Within r²SCANh, Y6GaSe5 (space group C2/m) is found to have a magnetic moment of 0.00 μ_B/atom.
hexagonal gadolinium chloride was studied in HSE06 hybrid DFT, where its computed energy band gap equals 5.28 eV.
Co$_2$TiHf$_2$Si$_3$ (space group Cmcm) was studied in r2SCAN meta-GGA, where its volume per atom equals 14.6 A^3/atom.
The (001) surface of SrZrO3 (space group Pnma) was studied in r²SCAN+rVV10, where its γ$_{surf}$ equals 1.50 J/m².
Within HSE06 hybrid DFT, Ti$_7$HfCa$_8$O$_{24}$ (space group I4/m) is found to have a formation energy from the elements of -3.27 eV per atom.
AlAgPd$_2$ (space group P4/mmm) was studied in r2SCAN meta-GGA, where its G equals 52 GPa and its modulus of elasticity equals 139 GPa.
Ca3Al2O6 (space group I4/mmm) was studied in r2SCAN meta-GGA, where its r2SCAN electronic dielectric constant equals 3.38.
Fe3Pd13 (space group Amm2) was studied in r2SCAN meta-GGA, where its bulk modulus equals 182 GPa.
CaSnSe2 (space group R-3m) was studied in HSE06 hybrid DFT, where its computed energy band gap equals 1.46 eV.
pyrite iridium oxide was studied in r²SCAN+rVV10, where its formation energy from the elements equals -0.92 eV per atom. Experimentally, IrO2 (tetragonal, P42/mnm) has a formation enthalpy of -242 kJ/mol.
Within r2SCAN meta-GGA, a (101)-oriented surface of AuMn (space group P4/mmm) is found to have a WF of 4.31 eV.
A (10$\bar{1}$3)-oriented surface of Ni2In-type GaPtMn was studied in r2SCAN meta-GGA, where its γ$_{surf}$ equals 1.33 J/m².